Calculated properties

Crystal	Theory	Remark	Static dielectric constant
a-In₀.₄₉Sn₀.₃₉Si₀.₁₂O₁.₇₅	r2SCAN meta-GGA	a learned potential made the glass	13.1